Al₂S₃ (Cc)
functional: r2SCAN
mean Al on-site force constant: 208 N/m
mean S on-site force constant: 163 N/m

AgCoO2 (P63/mmc)
functional: r2SCAN+U
mean Ag on-site force constant: 158 N/m
mean Co on-site force constant: 500 N/m
mean O on-site force constant: 281 N/m

TaMnP (Pnma)
functional: r2SCAN
mean Ta on-site force constant: 202 N/m
mean Mn on-site force constant: 199 N/m
mean P on-site force constant: 239 N/m

BaZnSi₃O₈ (P1̄)
functional: r2SCAN
mean Ba on-site force constant: 91 N/m
mean Zn on-site force constant: 196 N/m
mean Si on-site force constant: 763 N/m
mean O on-site force constant: 346 N/m